{"formula": "wurtzite aluminum nitride", "case": "Li_Al–Ga_Al center, charge +1, spin 3/2, about Cs symmetry, nucleus: Al with 4 N at 1.87 to 1.89 Å, 1.89 Å from the atom with the most spin, mean of 2 alike", "xc": "DD-PBE0 on HSE06 geometries", "²⁷Al C_Q [MHz]": 3.98, "atomic spin population (Voronoi partitioning) [electrons]": -0.003}
{"formula": "α-aluminum oxide", "sg": "R-3c, No. 167", "case": "V_Al–Zn_Al center, charge -1, spin 3/2, about C1 symmetry, nucleus: Al with 6 O at 1.82 to 2.00 Å, 3.71 Å from the atom with the most spin, mean of 2 alike", "xc": "HSE06", "remark": "the ground state is unsure", "²⁷Al C_Q [MHz]": 3.37, "asymmetry of the EFG tensor": 0.51, "atomic spin population (Voronoi partitioning) [electrons]": -0.006, "site-projected net spin of s character (PAW sphere) [electrons]": -0.003, "atomic p spin population ρ_p (PAW sphere) [electrons]": -0.004, "atomic d spin population ρ_d (PAW sphere) [electrons]": -0.001}